With DFT (PBE), we obtain for rock-salt InN a Hill shear modulus of 94.57 GPa, a Young's modulus E in the Hill approximation of 235.8 GPa, an elastic stiffness constant C$_{11}$ of 249.0 GPa, an elastic stiffness constant C$_{12}$ of 108.4 GPa, an elastic stiffness constant C$_{44}$ of 115.3 GPa and a Poisson's ratio ν$_{H}$ in the Hill approximation of 0.247.
Calculations on SnGe$_{4}$C in C2 with DFT (PBEsol) yield a V/N of 18.6 Å³/atom.